Simulation summary

Formula	Space group	Functional	Nearest neighbours (In–Se) [Å]	Nearest neighbours (Gd–Se) [Å]	Nearest neighbours (Ba–Se) [Å]
Ba2GdInSe5	Cmc21	r²SCAN+rVV10	2.52	2.78	3.26